Simulation summary

| Crystal | Symmetry | Method | Result | expt. |
|---|---|---|---|---|
| LiMgPt2 | Fm-3m | phonons alone in r2SCAN, at 300 K | mean free path of conduction electrons at room temperature with the r2SCAN meta-GGA 35.2 nm | - |
| LiKTe | P4/nmm, no. 129 | r2SCAN, of the electrons alone, at long wavelengths | linear birefringence 0.064; refractive index n 2.031 | - |
| lead metagermanate | R-3, no. 148 | DFT-r2SCAN | theoretical density 6.76 g/cm3; E_compound − E_competing phases -19 meV atom⁻¹; cohesive energy of the solid 4.69 eV atom⁻¹ | PbGeO3 (phase not stated): density = 6.54 g/cm³ (single crystal) |
| Si2P4O3F2 | P21 | r2SCAN+rVV10 with independent particles and HSE06's gap, at long wavelengths | long-wavelength birefringence in the independent-particle approximation 0.577; long-wavelength refractive index (IPA) 2.25 | - |
| YLiSe2 | R-3m, no. 166 | an independent-particle absorption spectrum (r2SCAN+rVV10, shifted to HSE06's gap) | independent-particle electronic dielectric constant 6.04; long-wavelength birefringence in the independent-particle approximation 0.090; long-wavelength refractive index (IPA) 2.46; spread in the absorption edge across light polarizations 0.00 eV; calculated absorption onset offset E_onset − Eg 1.30 eV | - |
| L12 titanium trialuminide | Pm-3m, no. 221 | DFT-r2SCAN | average volume per atom 15.4 Å3/atom | - |
| CuAg7I5Br3 | R3m, no. 160 | DFT-HSE06 | calculated E_gap 2.26 eV | - |
| potassium azide | R-3m, no. 166 | DFT-PBE | theoretical density 1.58 g/cm3; E_compound − E_competing phases -73 meV atom⁻¹; cohesive energy of the solid 4.31 eV atom⁻¹ | KN3 (I4/mcm): density = 2.038 g/cm³ |